According to DFT-PBEsol, substitutional Co on the Fe site (Co_Fe) (site 1 of 4) in Sc3Fe8Ga (space group No. 8) (on 1 of 24 sublattice sites) (remark: doubtful: it relaxed to a cell whose proportions differ from the given one's by over 8%) has an energy of substitution of -0.15 eV.

At the DFT-HSE06 level, substitutional Sc on the Hf site (Sc_Hf) in HfGeO4 (space group No. 125) (on 1 of 8 sublattice sites) shows an energy of substitution of 3.43 eV.

According to OFR2, substitutional Pt on the Nb site (Pt_Nb) in AlB2-type NbB2 (on 1 of 8 sublattice sites) (remark: doubtful: it includes the strain energy of another functional's geometry) has an energy of substitution of 3.86 eV.

According to DFT-r2SCAN, substitutional Bi on the Ge site (Bi_Ge) (site 1 of 4) in Ge4Si5C3 (space group No. 156) (on 1 of 12 sublattice sites) has an energy of substitution of 0.85 eV.